{"formula": "Mg2Ga", "sg": "Cmcm", "xc": "r2SCAN meta-GGA", "CIELAB lightness": 93, "a* (CIELAB colour)": 0.00, "yellowness (b*)": -1, "chroma C*": 1}
{"formula": "Ag2AuSn2", "sg": "P-1", "xc": "r2SCAN meta-GGA", "CIELAB lightness": 86, "a* (CIELAB colour)": 3, "yellowness (b*)": 1, "chroma C*": 3}
{"formula": "Ca2Ga2Al", "sg": "C2/m", "xc": "r2SCAN meta-GGA", "CIELAB lightness": 79, "a* (CIELAB colour)": 2, "yellowness (b*)": -3, "chroma C*": 3}
{"formula": "CaTaNbIr2", "sg": "I-4m2", "xc": "r2SCAN meta-GGA", "CIELAB lightness": 71, "a* (CIELAB colour)": 2, "yellowness (b*)": -1, "chroma C*": 2}
{"formula": "CaLaSn6", "sg": "P4/mmm", "xc": "r2SCAN meta-GGA", "CIELAB lightness": 90, "a* (CIELAB colour)": 0.00, "yellowness (b*)": 5, "chroma C*": 5}
{"formula": "LaCoRhAs2", "sg": "P4/nmm", "xc": "r2SCAN meta-GGA", "CIELAB lightness": 70, "a* (CIELAB colour)": 1, "yellowness (b*)": 1, "chroma C*": 1}
{"formula": "HfAu3Al", "sg": "Pm-3m", "xc": "r2SCAN meta-GGA", "CIELAB lightness": 78, "a* (CIELAB colour)": 2, "yellowness (b*)": 16, "chroma C*": 16}
{"formula": "Ca6PdZn5", "sg": "Cmmm", "xc": "r2SCAN meta-GGA", "CIELAB lightness": 74, "a* (CIELAB colour)": 9, "yellowness (b*)": 1, "chroma C*": 9}
{"formula": "ScPtZn3", "sg": "Pm-3m", "xc": "r2SCAN meta-GGA", "CIELAB lightness": 76, "a* (CIELAB colour)": 1, "yellowness (b*)": 9, "chroma C*": 9}
{"formula": "Ca3Ir4Ga4", "sg": "I-43m", "xc": "r2SCAN meta-GGA", "CIELAB lightness": 72, "a* (CIELAB colour)": -3, "yellowness (b*)": 2, "chroma C*": 4}
{"formula": "Li2CaAl2Ge2", "sg": "R-3m", "xc": "r2SCAN meta-GGA", "CIELAB lightness": 77, "a* (CIELAB colour)": -2, "yellowness (b*)": -3, "chroma C*": 4}
{"formula": "Mg5GaAl2", "sg": "Cmcm", "xc": "r2SCAN meta-GGA", "CIELAB lightness": 95, "a* (CIELAB colour)": 0.00, "yellowness (b*)": 0.00, "chroma C*": 0.00}